First-principles data

Calculations on a neutral Hf monovacancy in TiHfN₂ in I4₁/amd, no. 141 (32-atom cell, from the pure elements) with MACE-MPA-0 (machine-learned potential) yield a defect formation enthalpy ΔH_f of 3.1 eV. Calculations on the (110) surface of Ni₂PdFe₂Mn in P4mm, no. 99 (3.7 Å film) with DFT-r2SCAN (remark: doubtful: it includes the strain energy of another functional's geometry) yield a surface energy σ of 2.0 J/m^2. Calculations on Bi₂Si₃O₉ in P6₃/m, no. 176 with DFT-HSE06 yield a theoretical widest band gap in the vicinity of the Fermi level of 5.099 eV and a theoretical electronic gap between occupied and empty levels of 5.099 eV. Calculations on the (100) surface of InSbSe₃ in Pnma, no. 62 (5.0 Å film) with HLE17 yield an EA of 5.8 eV. Calculations on a substitutional Ge impurity at the P site in Al₄N₃P in P3m1, no. 156 (1 in 4) with DFT-PBEsol yield a mean density of states in a window of roughly ±0.4 eV centred on E_F of 0.154 states/eV per atom. With PET-OMat-S (machine-learned potential), we obtain for a neutral Si monovacancy in FeRuCaSi₂ in I4̄m2, no. 119 (25-atom cell, from the pure elements) a defect formation enthalpy ΔH_f of 3.2 eV. With r2SCAN+D3(BJ)-ATM, we obtain for a substitutional Hg impurity at the Cd site in cadmoselite (cadmium selenide) (1 in 18) (remark: doubtful: it includes the strain energy of another functional's geometry) a substitution energy E_sub of 1.0 eV. With DFT-PBEsol, we obtain for W substituting for Sc (next to 2 As and 3 S) in Sc8As4S3 in C2/m (1 in 16) a mean density of states in a window of roughly ±0.4 eV centred on E_F of 0.422 states/eV per atom. Calculations on the (100) surface of NiIrY₂ in P2₁/m, no. 11 (10.4 Å film) with HSE12+SOC yield a theoretical electronic band gap of 0.0 eV. Calculations on a substitutional Cd impurity at the Ru site (site 1 of 3) in Ru₇B₃ in P6₃mc, no. 186 (1 in 28) with DFT-r2SCAN yield a substitution energy E_sub of 1.5 eV. Calculations on a substitutional Al impurity at the Si site (site 1 of 3) in GeSi₅C₅Sn in P3, no. 143 (1 in 15) with DFT-PBEsol yield a substitution energy E_sub of 1.1 eV. Calculations on Ag₂InYBa₂S₂Se₄ in C2/m, no. 12 with DFT-r2SCAN yield an average volume per atom of 26 Å3/atom. With optB88-vdW, we obtain for Al substituting for Pt in TiPtS4 in P-3m1 (1 in 6) (remark: doubtful: it includes the strain energy of another functional's geometry) a substitution energy E_sub of -1.7 eV. Calculations on the (010) surface of Al₃GaInSb₅ in Imm2, no. 44 (8.8 Å film) with mBEEF yield an E_vac − E_VBM of 5.1 eV. With PET-OMat-S (machine-learned potential), we obtain for Cu₂Zr₃Y in P4mm, no. 99 an average volume per atom of 21 Å3/atom. With DFT-HSE06, we obtain for Ni₃CuO₄ in Fmmm, no. 69 an average volume per atom of 10 Å3/atom.